Computed values

The etch step Br(g) → Br (on its neighbour Si), with the surface's Si-Si parted (the first reaction of Br• near the Si-Si chain bond of (*Si)(*SiF)2SiF) on mono-F-terminated Si(110), one F per top-layer Si (surface area of 1.25 nm² per cell) was studied in r²SCAN+rVV10, where its new Si–Br bond length in the product equals 2.20 angstrom.